Task: estimate the r2SCAN+rVV10 result for MnNbTe4 (manganese niobium telluride) in P2/m.
Answer: Mn magnetic moment 3.82 Bohr magnetons and Nb magnetic moment 0.68 Bohr magnetons

Q: What does r2SCAN+U give for K3CeBr6 (potassium cerium bromide) in P21/c?
A: The Ce magnetic moment is 1.01 Bohr magnetons.

Task: estimate the r2SCAN result for VNi5Ga4 intermetallic in P4/mmm.
Answer: V magnetic moment 1.22 Bohr magnetons

Task: estimate the r2SCAN+rVV10 result for K3Ce2TiSe6 (potassium cerium titanium selenide) in C2/m.
Answer: Ce magnetic moment 1.01 Bohr magnetons and Ti magnetic moment 0.87 Bohr magnetons